Simulation summary

Within DFT-LDA, β-Si₃N₄ (P6₃/m) (started as P63) is found to have an energy relative to the I-43d structure of -77.42 meV/atom.

Within PET-OMAD-S (machine-learned potential), γ-Ge₃N₄ is found to have an energy relative to the I-43d structure of 1.36 meV/atom.